{"formula": "tetragonal Fe1 Hg1 Np1 O6", "sg": "#102", "xc": "HSE", "sizes of the largest moments within atomic spheres (Fe) [μB]": 3.98, "sizes of the largest moments within atomic spheres (O) [μB]": 0.11}